Ca1 O4 Pb1 Ru1 (I4mm, No. 107) by GGA-PBE => computed Eg 0.00 eV
ReMoO6 (P4/mmm), on the lattice of CrMoO6 by GGA-PBEsol => computed Eg 0.00 eV
hexagonal diamond Sn by GFN1-xTB (tight binding) => elastic tensor component C44 17.63 GPa
CsCl-type CuZr by rSCAN => near-Fermi-level density of states (DOS, window half-width ≈ 0.2 eV) 1.394 states/eV per atom, average Fermi velocity 2.911 10⁵ m/s, largest single-site spin moment (m_max) 0.000 Bohr magnetons
Al2 Ga1 In1 N4 (P3m1, No. 156) by HSE06@PBE => computed Eg^dir 2.279 eV
SrLaFe2O6 (R32) by HSE => largest single-site spin moment (m_max) 3.722 Bohr magnetons
In2 P1 Sb1 (P3m1, No. 156), -1% biaxial strain in the (0001) plane by PBE+D3 => near-Fermi-level density of states (DOS, window half-width ≈ 0.2 eV) 0.047 states/eV per atom
C2 Ge1 Ti1 (P6₃mc, No. 186), +1.6% biaxial strain in the (0001) plane, other dimensions held by PBE0 => computed Eg^dir 2.945 eV
HfZrN2 (P-3m1), +1.5% uniaxial strain along [11-20] by MACE-MPA-0 (machine-learned potential) => average volume per atom 12.1 A^3/atom
Hf2 Nb1 Si4 Ti1 (Pmmm, No. 47) by MACE-MPA-0 (machine-learned potential) => average volume per atom 16.5 A^3/atom
AlIn2Ga3As6 (Cm) by HSE06@PBE => computed Eg^dir 0.789 eV
orthorhombic Ni₂Si, +1% uniaxial strain along [001] by GGA-PBEsol => longest center-to-vertex distance in the Ni coordination polyhedron 2.689 Å, mean lateral strain ε_lat -0.353 %